Computed values

| Formula | Space group | Case | Theory | Remark | Result |
|---|---|---|---|---|---|
| AcGaF6 | R-3m | (11-20) surface plane, thickness t = 10.7 Å | GAM | - | calculated smallest valence-to-conduction band gap at the same k-point 6.215 eV |
| InAl3As3Sb | R3m | (11-20) surface plane, thickness t = 4.2 Å | r2SCAN | - | ionisation energy 5.6 eV |
| Pd12In3Sn | P4/mmm | Zn substituting for In (Zn_In) (site 1 of 2), 1 out of 6 | r2SCAN+SOC | doubtful: it includes the strain energy of another functional's geometry | ΔE_sub 0.8 eV |
| B2 VRu | Pm-3m | (110) surface, 6.3 Å film | HSE06 | doubtful | vacuum work function 4.8 eV |
| Sb4Se3Te3 | - | neutral Te vacancy (site 1 of 3) in a sheet, 20-atom cell | r2SCAN+D4 | doubtful | ionisation energy 5.1 eV |
| Ga5AlN6 | Pm | neutral missing Ga atom (v_Ga) (site 5 of 5), 24-atom supercell, elemental reference states | rMS-RPBEl | doubtful: it includes the strain energy of another functional's geometry | E_form 6.3 eV |
| Y3NiZn2Al3 | P-62m | neutral interstitial He (He_i), 27 atoms/cell | BEEF-vdW | - | density of states N(E) averaged over approximately E_F ± 0.4 eV 0.605 states/eV per atom |
| ilmenite NiTiO3 | - | Sn substituting for Ni (Sn_Ni), doped with 25% tin | LDA | not the ground state; doubtful | calculated maximum gap around the Fermi energy 0.624 eV |